First-principles data

According to rigid-ion Morse (force field), tetragonal rutile tin dioxide (under uniaxial strain of -1% in the [001] direction) has a lowest optical phonon at the zone centre (negative if imaginary) of 170.6 cm⁻¹.
At the optB88-vdW level, ordered Sc0.5In0.5N (R-3m, No. 166) (biaxially strained by -3.6% in the (0001) plane) shows a lowest optical phonon at the zone centre (negative if imaginary) of 139.8 cm⁻¹.
According to PET-OMat-S (machine-learned potential), niobium phosphide (NbP) (I41md, No. 109) (biaxially strained by +1% in the (001) plane) has a lowest optical phonon at the zone centre (negative if imaginary) of 175.9 cm⁻¹.
At the GGA-PBEsol level, TaRhCo2 (P4/mmm, No. 123) shows a lowest optical phonon at the zone centre (negative if imaginary) of 138.2 cm⁻¹.
According to MACE-MPA-0 (machine-learned potential), Li4SiO4 (Cmcm) has a lowest optical phonon at the zone centre (negative if imaginary) of 91.18 cm⁻¹.
At the PET-OMAD-S+D3(BJ) (machine-learned potential) level, brucite-type H2CdO2 (biaxially strained by -2.4% in the (0001) plane, cell otherwise fixed) shows a lowest optical phonon at the zone centre (negative if imaginary) of 262.8 cm⁻¹.
At the MACE-MPA-0 (machine-learned potential) level, CdMn2SiO6 (P-3m1, No. 164) (remark: not the ground state) shows a lowest optical phonon at the zone centre (negative if imaginary) of -114.9 cm⁻¹.
According to LDA, NaPF4 (R-3m) has a lowest optical phonon at the zone centre (negative if imaginary) of -319.3 cm⁻¹.
At the LDA level, CdI2-type magnesium iodide (P-3m1, No. 164) (biaxially strained by +1.6% in the (0001) plane) shows a lowest optical phonon at the zone centre (negative if imaginary) of 68.00 cm⁻¹.
According to LDA, CuSbPCl (P3m1, No. 156) has a lowest optical phonon at the zone centre (negative if imaginary) of 45.25 cm⁻¹.
At the r2SCAN+D3(BJ)-ATM level, InGaAl2N4 (I-4, No. 82) (under uniaxial strain of -1.2% in the [100] direction) shows a lowest optical phonon at the zone centre (negative if imaginary) of 181.6 cm⁻¹, a mean electronic relative permittivity of 5.160 and a long-wavelength refractive index (mean over directions) of 2.272.
At the MACE-MPA-0+D3(BJ) (machine-learned potential) level, titanium dioxide (TiO2) (P42/nmc, No. 137) (at a pressure of 2 GPa) shows a lowest optical phonon at the zone centre (negative if imaginary) of -54.94 cm⁻¹.
At the GGA-PBEsol level, Cd2ZnTe3 (Imm2) (-2% biaxial strain in the (010) plane) shows a lowest optical phonon at the zone centre (negative if imaginary) of 31.19 cm⁻¹.
According to PET-OMat-S (machine-learned potential), HgCdZn2O4 (P3m1, No. 156) has a lowest optical phonon at the zone centre (negative if imaginary) of 25.58 cm⁻¹.
According to GGA-PBEsol, K5CuSb2 (R-3m, No. 166) (biaxially strained by +2.4% in the (0001) plane, cell otherwise fixed) has a lowest optical phonon at the zone centre (negative if imaginary) of 33.17 cm⁻¹.
According to PET-OMAD-S (machine-learned potential), γ-titanium monohydride (P42/mmc, No. 131) (biaxially strained by -1.5% in the (001) plane) has a lowest optical phonon at the zone centre (negative if imaginary) of 194.3 cm⁻¹.
According to SevenNet-0 (machine-learned potential), IrSb3 (Im-3) (-2.4% uniaxial strain along [111]) has a lowest optical phonon at the zone centre (negative if imaginary) of 51.29 cm⁻¹.
According to GGA-PBEsol, wurtzite InP (P63mc) (-1.6% uniaxial strain along [1-100]) has a lowest optical phonon at the zone centre (negative if imaginary) of 49.58 cm⁻¹.
At the MACE-MPA-0 (machine-learned potential) level, B20 cobalt monosilicide (P213, No. 198) (under uniaxial strain of +1% in the [001] direction) shows a lowest optical phonon at the zone centre (negative if imaginary) of 171.7 cm⁻¹.
According to MACE-MPA-0 (machine-learned potential), HfZr2Se6 (Immm, No. 71) (remark: doubtful: it relaxed to a cell whose proportions differ from the given one's by over 8%) has a lowest optical phonon at the zone centre (negative if imaginary) of 55.52 cm⁻¹.
According to PET-OMAD-S (machine-learned potential), ScInAlN3 (Cm, No. 8) has a lowest optical phonon at the zone centre (negative if imaginary) of 67.28 cm⁻¹.
At the GGA-PBE level, wurtzite cadmium sulfide (P63mc, No. 186) shows a lowest optical phonon at the zone centre (negative if imaginary) of 42.60 cm⁻¹.
At the Stillinger-Weber (force field) level, CdZnS2 (R3m) (on the lattice of CdZnSe2) shows a lowest optical phonon at the zone centre (negative if imaginary) of 97.25 cm⁻¹.
At the r²SCAN level, a two-dimensional structure of GeBi2Te4 (biaxial strain ε_∥ = +3%) shows a lowest optical phonon at the zone centre (negative if imaginary) of -53.49 cm⁻¹.
According to SevenNet-l3i5 (machine-learned potential), W2CuPt (Pmm2, No. 25) has a lowest optical phonon at the zone centre (negative if imaginary) of 31.21 cm⁻¹.
According to PET-OMAD-S (machine-learned potential), NbTiSiGe (Pmmm) has a lowest optical phonon at the zone centre (negative if imaginary) of -40.04 cm⁻¹.
According to PET-OMat-S (machine-learned potential), 3R-CaSi2 (R-3m) (+2.4% biaxial strain in the (0001) plane, other dimensions held) has a lowest optical phonon at the zone centre (negative if imaginary) of 147.2 cm⁻¹.
At the LDA level, rock-salt NbC (Fm-3m) (+2.25% biaxial strain in the (001) plane) shows a lowest optical phonon at the zone centre (negative if imaginary) of 466.1 cm⁻¹.
At the GGA-PBE level, gallium(III) sulfide (Ga2S3) (R-3c, No. 167) shows a lowest optical phonon at the zone centre (negative if imaginary) of 75.10 cm⁻¹.
According to GGA-PBE, Ce2SnSiO8 (I-4m2) (+1% biaxial strain in the (110) plane) has a lowest optical phonon at the zone centre (negative if imaginary) of 80.12 cm⁻¹.
At the MACE-MPA-0 (machine-learned potential) level, LuNbO2 (R-3m, No. 166) shows a lowest optical phonon at the zone centre (negative if imaginary) of 122.3 cm⁻¹.
According to PET-OMat-S (machine-learned potential), La2RuAlO6 (P4/mmm, No. 123) has a lowest optical phonon at the zone centre (negative if imaginary) of -72.42 cm⁻¹.